DFT results

Crystal	System	Functional	Remark	Result
activated complex through which H2O oxidatively adds to IrCl(CO)3 in the gas phase to yield IrH(OH)Cl(CO)3	via the spin-singlet route	ωB97X-D3(BJ)	-	distance between the O and H atoms of the bond being broken 1.38 angstrom; bond order (Mayer) of the O–H bond undergoing cleavage 0.33; length of the forming Ir–O bond 2.14 angstrom; Mayer bond order between the bond-forming Ir and O atoms 0.52; length of the forming Ir–H bond 1.66 angstrom; Mayer bond order between the bond-forming Ir and H atoms 0.59
reactant complex of the gas-phase oxidative addition RhCp(CO) + CH3OH → RhH(CH3O)Cp(CO)	2S+1 = 1	ωB97X-D3(BJ)	-	d(O–H) for the bond broken by the reaction 0.96 angstrom; Mayer bond index of the O-H bond that the reaction cleaves 0.95; r_Rh–O (bond formed during the reaction) 2.19 angstrom; Mayer bond order (MBO) of the Rh–O bond created during the reaction 0.26; r_Rh–H (bond formed during the reaction) 2.64 angstrom; Mayer bond order (MBO) of the Rh–H bond created during the reaction 0.00
the gas-phase oxidative addition PtCl2(CO) + CH3OH → PtH(CH3O)Cl2(CO)	-	ωB97X-D3(BJ)	-	r(O···H) in the product (cleaved bond) 2.72 angstrom; MBO of the broken O–H bond in the product 0.07; length of the newly formed Pt–O bond in the product 1.91 angstrom; Mayer bond order (MBO) of the newly formed Pt–O bond in the product 0.82; length of the newly formed Pt–H bond in the product 1.51 angstrom; Mayer bond order (MBO) of the newly formed Pt–H bond in the product 0.90
reactant complex of the gas-phase oxidative addition Rh(acac)(CO) + CH3OH → RhH(CH3O)(acac)(CO)	singlet; acac: acetylacetonate	ωB97X-D3(BJ)	-	d(O–H) for the bond broken by the reaction 0.97 angstrom; Mayer bond index of the O-H bond that the reaction cleaves 0.93; r_Rh–O (bond formed during the reaction) 2.12 angstrom; Mayer bond order (MBO) of the Rh–O bond created during the reaction 0.37; r_Rh–H (bond formed during the reaction) 2.45 angstrom; Mayer bond order (MBO) of the Rh–H bond created during the reaction 0.00
the reactant complex of the gas-phase oxidative addition Ru(chd)(CO)2 + H2O → RuH(chd)(OH)(CO)2	singlet; chd: 1,3-cyclohexadiene	ωB97X-D3(BJ)	-	d(O–H) for the bond broken by the reaction 0.97 angstrom; Mayer bond index of the O-H bond that the reaction cleaves 0.97; r_Ru–O (bond formed during the reaction) 2.33 angstrom; Mayer bond order (MBO) of the Ru–O bond created during the reaction 0.25; r_Ru–H (bond formed during the reaction) 2.73 angstrom; Mayer bond order (MBO) of the Ru–H bond created during the reaction 0.00
the reactant complex of the gas-phase oxidative addition Rh(MeCp) + H2O → RhH(MeCp)(OH)	triplet	ωB97X-D3(BJ)	-	d(O–H) for the bond broken by the reaction 0.97 angstrom; Mayer bond index of the O-H bond that the reaction cleaves 0.97; r_Rh–O (bond formed during the reaction) 2.28 angstrom; Mayer bond order (MBO) of the Rh–O bond created during the reaction 0.23; r_Rh–H (bond formed during the reaction) 2.70 angstrom; Mayer bond order (MBO) of the Rh–H bond created during the reaction 0.00
pre-reactive complex for the oxidative addition reaction RhCl(PF3)2 + H2O → RhH(OH)Cl(PF3)2 in the gas phase	2S+1 = 1	ωB97X-D3(BJ)	-	d(O–H) for the bond broken by the reaction 0.98 angstrom; Mayer bond index of the O-H bond that the reaction cleaves 0.92; r_Rh–O (bond formed during the reaction) 2.17 angstrom; Mayer bond order (MBO) of the Rh–O bond created during the reaction 0.34; r_Rh–H (bond formed during the reaction) 2.48 angstrom; Mayer bond order (MBO) of the Rh–H bond created during the reaction 0.00
the gas-phase oxidative addition Ni(CO)3 + H2O → NiH(OH)(CO)3	-	ωB97X-D3(BJ)	-	r(O···H) in the product (cleaved bond) 3.34 angstrom; MBO of the broken O–H bond in the product 0.06; length of the newly formed Ni–O bond in the product 1.88 angstrom; Mayer bond order (MBO) of the newly formed Ni–O bond in the product 0.82; length of the newly formed Ni–H bond in the product 1.46 angstrom; Mayer bond order (MBO) of the newly formed Ni–H bond in the product 0.78
gas-phase oxidative addition WCp2 + CH3OH → WH(CH3O)Cp2	-	ωB97X-D3(BJ)	-	r(O···H) in the product (cleaved bond) 2.48 angstrom; MBO of the broken O–H bond in the product 0.00; length of the newly formed W–O bond in the product 2.03 angstrom; Mayer bond order (MBO) of the newly formed W–O bond in the product 0.84; length of the newly formed W–H bond in the product 1.69 angstrom; Mayer bond order (MBO) of the newly formed W–H bond in the product 0.90
gaseous CFCOH	-	PBE0-D3(BJ)	-	r(O–H) 0.96 angstrom; r(C–O) 1.31 angstrom; C-C distance 1.19 Å; r(C–F) 1.28 angstrom
gas-phase oxidative addition of H2O to RhCl(CO) to form RhH(OH)Cl(CO)	-	ωB97X-D3(BJ)	-	r(O···H) in the product (cleaved bond) 2.54 angstrom; MBO of the broken O–H bond in the product 0.00; length of the newly formed Rh–O bond in the product 1.91 angstrom; Mayer bond order (MBO) of the newly formed Rh–O bond in the product 0.87; length of the newly formed Rh–H bond in the product 1.50 angstrom; Mayer bond order (MBO) of the newly formed Rh–H bond in the product 0.91
the reactant complex of the gas-phase oxidative addition Ir(acac) + CH3OH → IrH(CH3O)(acac)	singlet; acac: acetylacetonate	ωB97X-D3(BJ)	-	d(O–H) for the bond broken by the reaction 0.97 angstrom; Mayer bond index of the O-H bond that the reaction cleaves 0.95; r_Ir–O (bond formed during the reaction) 2.13 angstrom; Mayer bond order (MBO) of the Ir–O bond created during the reaction 0.34; r_Ir–H (bond formed during the reaction) 2.54 angstrom; Mayer bond order (MBO) of the Ir–H bond created during the reaction 0.00
the gas-phase oxidative addition Ir(acac)(CO) + H2O → IrH(acac)(OH)(CO)	acac: acetylacetonate	ωB97X-D3(BJ)	-	r(O···H) in the product (cleaved bond) 2.88 angstrom; MBO of the broken O–H bond in the product 0.03; length of the newly formed Ir–O bond in the product 1.95 angstrom; Mayer bond order (MBO) of the newly formed Ir–O bond in the product 0.94; length of the newly formed Ir–H bond in the product 1.53 angstrom; Mayer bond order (MBO) of the newly formed Ir–H bond in the product 0.97
the gas-phase oxidative addition RhCl(CO)2 + H2O → RhH(OH)Cl(CO)2	-	ωB97X-D3(BJ)	-	r(O···H) in the product (cleaved bond) 2.69 angstrom; MBO of the broken O–H bond in the product 0.00; length of the newly formed Rh–O bond in the product 1.92 angstrom; Mayer bond order (MBO) of the newly formed Rh–O bond in the product 0.90; length of the newly formed Rh–H bond in the product 1.50 angstrom; Mayer bond order (MBO) of the newly formed Rh–H bond in the product 0.93
gas-phase oxidative addition RhCp + H2O → RhHCp(OH)	-	ωB97X-D3(BJ)	-	r(O···H) in the product (cleaved bond) 2.42 angstrom; MBO of the broken O–H bond in the product 0.03; length of the newly formed Rh–O bond in the product 1.90 angstrom; Mayer bond order (MBO) of the newly formed Rh–O bond in the product 0.91; length of the newly formed Rh–H bond in the product 1.57 angstrom; Mayer bond order (MBO) of the newly formed Rh–H bond in the product 0.92
activated complex through which H2O oxidatively adds to Ru(CO)3 in the gas phase to yield RuH(OH)(CO)3	via the spin-singlet route	ωB97X-D3(BJ)	-	distance between the O and H atoms of the bond being broken 1.41 angstrom; bond order (Mayer) of the O–H bond undergoing cleavage 0.35; length of the forming Ru–O bond 2.08 angstrom; Mayer bond order between the bond-forming Ru and O atoms 0.50; length of the forming Ru–H bond 1.62 angstrom; Mayer bond order between the bond-forming Ru and H atoms 0.63
activated complex through which CH3OH oxidatively adds to W(CO)5 in the gas phase to yield WH(CH3O)(CO)5	via the spin-singlet route	ωB97X-D3(BJ)	-	distance between the O and H atoms of the bond being broken 1.56 angstrom; bond order (Mayer) of the O–H bond undergoing cleavage 0.20; length of the forming W–O bond 2.18 angstrom; Mayer bond order between the bond-forming W and O atoms 0.54; length of the forming W–H bond 1.74 angstrom; Mayer bond order between the bond-forming W and H atoms 0.53
the gas-phase oxidative addition IrCl(CO)2 + H2O → IrH(OH)Cl(CO)2	-	ωB97X-D3(BJ)	-	r(O···H) in the product (cleaved bond) 2.93 angstrom; MBO of the broken O–H bond in the product 0.04; length of the newly formed Ir–O bond in the product 1.94 angstrom; Mayer bond order (MBO) of the newly formed Ir–O bond in the product 0.90; length of the newly formed Ir–H bond in the product 1.54 angstrom; Mayer bond order (MBO) of the newly formed Ir–H bond in the product 0.90
gaseous HOCl	name: hypochlorous acid	ωB97X-D3(BJ)	-	distance between O and H 0.966 angstrom; distance between O and Cl 1.678 angstrom; Cl–O–H interatomic angle 104 °
the gas-phase reaction Si(CH3)3(OCH3) + Si(O)(OSiH3)3 → Si(CH2)(CH3)2(OCH3) + Si(OH)(OSiH3)3	second reactant: a molecular model of a non-bridging oxygen, which is an Si-O radical; surface modeled: silica	ωB97X-D3(BJ)	-	O–H internuclear separation for the new bond in the second-listed product 0.96 angstrom; Mayer bond order of the new O-H bond in the second product 0.93; q_Hirshfeld(O) at the reaction site in the second product -0.31 e
gas-phase abstraction Ni(dmap)2 + OH → Ni(CH3N(CH3)CHCH(CH3)O)(dmap) + H2O	dmap: 1-dimethylamino-2-propoxide	ωB97X-D3(BJ)	-	O–H internuclear separation for the new bond in the second-listed product 0.96 angstrom; Mayer bond order of the new O-H bond in the second product 1.00; Hirshfeld charge of the oxygen atom in the second product -0.33 e
gas-phase oxidative addition of H2O to Co(CO)3 to form CoH(OH)(CO)3	-	ωB97X-D3(BJ)	-	r(O···H) in the product (cleaved bond) 2.30 angstrom; MBO of the broken O–H bond in the product 0.03; length of the newly formed Co–O bond in the product 1.83 angstrom; Mayer bond order (MBO) of the newly formed Co–O bond in the product 0.99; length of the newly formed Co–H bond in the product 1.46 angstrom; Mayer bond order (MBO) of the newly formed Co–H bond in the product 0.79
the transition state of the gas-phase oxidative addition Ir(EtCp) + CH3OH → IrH(CH3O)(EtCp)	triplet path	ωB97X-D3(BJ)	-	distance between the O and H atoms of the bond being broken 1.34 angstrom; bond order (Mayer) of the O–H bond undergoing cleavage 0.37; length of the forming Ir–O bond 2.06 angstrom; Mayer bond order between the bond-forming Ir and O atoms 0.54; length of the forming Ir–H bond 1.68 angstrom; Mayer bond order between the bond-forming Ir and H atoms 0.61
reactant complex of the gas-phase oxidative addition Ir(acac)(CO) + CH3OH → IrH(CH3O)(acac)(CO)	singlet; acac: acetylacetonate	ωB97X-D3(BJ)	-	d(O–H) for the bond broken by the reaction 0.97 angstrom; Mayer bond index of the O-H bond that the reaction cleaves 0.93; r_Ir–O (bond formed during the reaction) 2.11 angstrom; Mayer bond order (MBO) of the Ir–O bond created during the reaction 0.40; r_Ir–H (bond formed during the reaction) 2.48 angstrom; Mayer bond order (MBO) of the Ir–H bond created during the reaction 0.00
transition state of the gas-phase oxidative addition WCp2 + CH3OH → WH(CH3O)Cp2	via the spin-singlet route	ωB97X-D3(BJ)	-	distance between the O and H atoms of the bond being broken 1.24 angstrom; bond order (Mayer) of the O–H bond undergoing cleavage 0.43; length of the forming W–O bond 2.23 angstrom; Mayer bond order between the bond-forming W and O atoms 0.39; length of the forming W–H bond 1.82 angstrom; Mayer bond order between the bond-forming W and H atoms 0.44
oxidative addition reaction Ru(dmbd)(CO)2 + H2O → RuH(dmbd)(OH)(CO)2 in the gas phase	dmbd: 2,3-dimethylbutadiene	ωB97X-D3(BJ)	a species has a lower, rearranged form	r(O···H) in the product (cleaved bond) 2.53 angstrom; MBO of the broken O–H bond in the product 0.00; length of the newly formed Ru–O bond in the product 2.09 angstrom; Mayer bond order (MBO) of the newly formed Ru–O bond in the product 0.69; length of the newly formed Ru–H bond in the product 1.58 angstrom; Mayer bond order (MBO) of the newly formed Ru–H bond in the product 0.89
the gas-phase oxidative addition Co(CO)2(NO) + CH3OH → CoH(CH3O)(CO)2(NO)	-	ωB97X-D3(BJ)	spin-contaminated; a species has a lower, rearranged form; the path may end in a higher isomer of the product	r(O···H) in the product (cleaved bond) 3.31 angstrom; MBO of the broken O–H bond in the product 0.03; length of the newly formed Co–O bond in the product 1.84 angstrom; Mayer bond order (MBO) of the newly formed Co–O bond in the product 0.83; length of the newly formed Co–H bond in the product 1.51 angstrom; Mayer bond order (MBO) of the newly formed Co–H bond in the product 0.79
gas-phase oxidative addition of H2O to Rh(CH2CHCH2)(CO)2 to form RhH(CH2CHCH2)(OH)(CO)2	-	ωB97X-D3(BJ)	a species has a lower, rearranged form	r(O···H) in the product (cleaved bond) 2.53 angstrom; MBO of the broken O–H bond in the product 0.03; length of the newly formed Rh–O bond in the product 2.02 angstrom; Mayer bond order (MBO) of the newly formed Rh–O bond in the product 0.78; length of the newly formed Rh–H bond in the product 1.56 angstrom; Mayer bond order (MBO) of the newly formed Rh–H bond in the product 0.84
activated complex through which CH3OH oxidatively adds to Mo(CO)5 in the gas phase to yield MoH(CH3O)(CO)5	via the spin-singlet route	ωB97X-D3(BJ)	-	distance between the O and H atoms of the bond being broken 1.61 angstrom; bond order (Mayer) of the O–H bond undergoing cleavage 0.19; length of the forming Mo–O bond 2.16 angstrom; Mayer bond order between the bond-forming Mo and O atoms 0.56; length of the forming Mo–H bond 1.70 angstrom; Mayer bond order between the bond-forming Mo and H atoms 0.53
the transition state of the gas-phase oxidative addition Rh(acac)(CO) + H2O → RhH(acac)(OH)(CO)	singlet path; acac: acetylacetonate	ωB97X-D3(BJ)	-	distance between the O and H atoms of the bond being broken 1.54 angstrom; bond order (Mayer) of the O–H bond undergoing cleavage 0.28; length of the forming Rh–O bond 2.01 angstrom; Mayer bond order between the bond-forming Rh and O atoms 0.72; length of the forming Rh–H bond 1.53 angstrom; Mayer bond order between the bond-forming Rh and H atoms 0.75
reactant complex of the gas-phase oxidative addition MoCp(CO)(NO) + CH3OH → MoH(CH3O)Cp(CO)(NO)	2S+1 = 1	ωB97X-D3(BJ)	-	d(O–H) for the bond broken by the reaction 0.96 angstrom; Mayer bond index of the O-H bond that the reaction cleaves 0.94; r_Mo–O (bond formed during the reaction) 2.24 angstrom; Mayer bond order (MBO) of the Mo–O bond created during the reaction 0.30; r_Mo–H (bond formed during the reaction) 2.68 angstrom; Mayer bond order (MBO) of the Mo–H bond created during the reaction 0.00